Calculated properties

| Crystal | Case | Functional | Remark | Static dielectric constant perpendicular to c at fixed strain | Clamped static relative permittivity along the c axis |
|---|---|---|---|---|---|
| wz-ZnO with Sc and compensating vacancies on 8.33% and 4.17% of the cation lattice sites, respectively | σ = 0, single SQS configuration, Zn42Sc4O48 | r2SCAN+rVV10 | not checked against measurements | 8.49 | 12.41 |